First-principles data

1. Au₄NF [I-4m2]: PET-MAD-S 1.6 (machine-learned potential) softest optical mode frequency at q = 0 (negative if unstable) -65.13 cm-1
2. K₂TaSbO₆ [Fm-3m]: DFT (r2SCAN) softest optical mode frequency at q = 0 (negative if unstable) 155.6 cm-1, average ε_∞ 4.183, n_avg (long-wavelength limit, mean over directions) 2.045, optical birefringence (extraordinary minus ordinary) 0.000
3. Bi₄Te₂Se [R-3m], uniaxial [1-100] strain of -0.8%: PBE+D3(BJ) softest optical mode frequency at q = 0 (negative if unstable) 30.29 cm-1
4. wurtzite HgS, uniaxial [11-20] strain of -1.2%: PET-MAD-S 1.6 (machine-learned potential) softest optical mode frequency at q = 0 (negative if unstable) 22.24 cm-1
5. CuCo₂Ni [R-3m]: EAM (force field) softest optical mode frequency at q = 0 (negative if unstable) 91.57 cm-1
6. LaIr₃Ge₂ [P6/mmm], uniaxial [1-100] strain of -1.5%: MACE-MPA-0 (machine-learned potential) softest optical mode frequency at q = 0 (negative if unstable) 44.08 cm-1
7. PtPdNi₂ [R3m]: EAM (force field) softest optical mode frequency at q = 0 (negative if unstable) 65.35 cm-1
8. Ag3Cl2F [I4/mmm]: DFT (PBEsol) softest optical mode frequency at q = 0 (negative if unstable) 21.29 cm-1, average ε_∞ 5.270, n_avg (long-wavelength limit, mean over directions) 2.296